Computed values

Task: estimate the r2SCAN result for CeTiGe(100) (I4/mmm) (slab thickness = 4.0 Å).
Answer: magnetic moment per atom 0.96 μB per atom

Q: What does HISS give for Ba3IrO6 (C2/m) (remark: not the ground state)?
A: The magnetic moment per atom is 0.30 μB per atom.